{"compound": "V12Al3Sb", "space_group": "Pmmm", "method": "r2SCAN meta-GGA", "average QTAIM atomic volume of V [Å3]": 13.2, "average QTAIM atomic volume of Al [Å3]": 14.7, "average QTAIM atomic volume of Sb [Å3]": 22.8}
{"compound": "Cu2FeCrO4", "space_group": "P-3m1", "method": "r2SCAN+U", "energy above hull (E_hull) [meV per atom]": 8, "mass per unit volume [g/cc]": 5.54}
{"compound": "Rb4NaCd3F12", "space_group": "Im-3m", "method": "r2SCAN meta-GGA", "magnetisation μ0M [T]": 0.035, "Fermi-level spin polarization [%]": -99}
{"compound": "Ba3GeN", "space_group": "C2/m", "method": "r2SCAN+rVV10", "computed band gap Eg [eV]": 0.29}
{"compound": "RbLi3Np2S6", "space_group": "C2/m", "method": "r2SCAN+rVV10 shifted to the HSE06 gap", "index of refraction at 589 nm for light polarized 16° from the c-axis": 2.25, "refractive index at 589 nm for light polarized at 23° to a": 2.51, "refractive index at 589 nm for light polarized along b": 2.75}
{"compound": "Sr3Au3Sn2", "space_group": "Cmcm", "method": "r2SCAN meta-GGA", "computed band gap Eg [eV]": 0.00}
{"compound": "Pr6CoBr10", "space_group": "P-1", "method": "HSE06 hybrid DFT", "remark": "4f levels left out", "computed band gap Eg [eV]": 0.79}
{"compound": "PbSn3Se4", "space_group": "Cmmm", "method": "r2SCAN+rVV10", "interband imaginary permittivity ε″ at 0.5 eV": 12, "interband imaginary permittivity ε″ at 0.75 eV": 12, "interband imaginary permittivity ε″ at 1 eV": 14, "interband imaginary permittivity ε″ at 1.25 eV": 19, "interband imaginary permittivity ε″ at 1.5 eV": 22, "interband imaginary permittivity ε″ at 2 eV": 39}
{"compound": "Heusler ScPd2Al", "space_group": "Fm-3m", "method": "r2SCAN meta-GGA", "unscreened plasma energy of the conduction electrons [eV]": 5.94, "ħω of the lowest plasmon [eV]": 12.77, "localised surface plasmon Q factor (−ε1/ε2) for 633 nm light": 1.0, "absorptance averaged over the solar spectrum in the opaque limit [%]": 38, "T_lum (film thickness 10 nm) [%]": 55, "average interband dielectric loss factor ε″ over the 800–2500 nm band": 24}
{"compound": "Tl2HgCl2", "space_group": "Cmcm", "method": "r2SCAN with spin–orbit coupling", "valence-band spin splitting [meV]": 0.00, "spin-splitting parameter α of the valence band [eV Å]": 0.00, "magnitude of the conduction-band spin splitting [meV]": 0.00, "spin-splitting coefficient αCB [eV Å]": 0.00}
{"compound": "La6YTe8", "space_group": "Fm-3m", "method": "r2SCAN+rVV10", "shear modulus G [GPa]": 26.1, "elastic modulus (E) [GPa]": 67.0, "ν": 0.28, "mass per unit volume [g/cc]": 6.08, "bulk modulus −V(∂P/∂V) [GPa]": 51.6, "elastic anisotropy (universal index)": 3.1}
{"compound": "La2Pd2Al", "space_group": "Immm", "method": "r2SCAN meta-GGA", "color coordinate L*": 79, "CIELAB a*": 1, "b* (CIELAB color)": 14, "chroma (C*ab)": 14}
{"compound": "YAu2Sn", "space_group": "Fm-3m", "system": "Mössbauer hyperfine parameters of 119Sn", "method": "r2SCAN meta-GGA", "Sn Mössbauer shift δ (w.r.t. CaSnO3 or SnO2) [mm/s]": 2.10, "QS(Sn) [mm/s]": 0.00}
{"compound": "LaRuSb2", "space_group": "P4/nmm", "method": "r2SCAN+rVV10", "absolute value of the nuclear quadrupole coupling constant of ruthenium [MHz]": 0.591, "maximum ruthenium nuclear quadrupole resonance (NQR) frequency [MHz]": 0.177}
{"compound": "C9H10ClFO2S", "space_group": "P-1", "method": "r2SCAN+rVV10", "EFG tensor eigenvalue Vzz for S [×10²¹ V/m²]": -19.1, "EFG asymmetry parameter η at the S site": 0.32, "absolute value of the nuclear quadrupole coupling constant of sulfur [MHz]": 32.0, "maximum sulfur nuclear quadrupole resonance (NQR) frequency [MHz]": 16.3, "EFG tensor eigenvalue Vzz for Cl [×10²¹ V/m²]": 34.7, "EFG asymmetry parameter η at the Cl site": 0.03}
{"compound": "EuV2PoO8", "space_group": "I-4m2", "method": "r2SCAN meta-GGA", "mean Bader charge on europium atoms [e]": 1.90, "mean Bader charge on vanadium atoms [e]": 2.22, "mean Bader charge on polonium atoms [e]": 2.57, "mean Bader charge on oxygen atoms [e]": -1.11}